DFT results

compound & symmetry & case & method & remark & result \\
\hline
NbSi$_{2}$ & P6$_{2}$22, hexagonal & aluminum atom occupying a silicon lattice site & r2SCAN & - & relaxation volume in a 243-site supercell 3.0 Å^3; separation between the defect atom and its nearest Si neighbour 2.57 Å; Bader charge of the Al defect atom 1.25 e \\
CH$_{3}$N on the Si-terminated C49-TiSi$_{2}$(021) surface (a < c < b) & - & - & rev-vdW-DF2 & - & shortest N–Si bond length between adsorbate and surface 1.77 Å; shortest N–Ti bond length between adsorbate and surface 2.17 Å; carbon–hydrogen bond length in the adsorbate 1.10 Å; carbon–nitrogen bond length in the adsorbate 1.47 Å \\
an isolated pair of neutral Ni and In atoms & - & lowest electronic state found, head-on collision, by centre-of-mass energy & scalar-relativistic r2SCAN & not checked against measurements & distance of closest approach r$_{0}$ at E = 1000 eV 0.616 Å; distance of closest approach r$_{0}$ at E = 3000 eV 0.4451 Å \\
gas-phase dissociation NiCp(allyl)⁺ (rearranged) → Ni(allyl) + Cp⁺ & - & - & ωB97M-V//ωB97X-D3(BJ) & not checked against measurements & 0 K dissociation energy 5.31 eV \\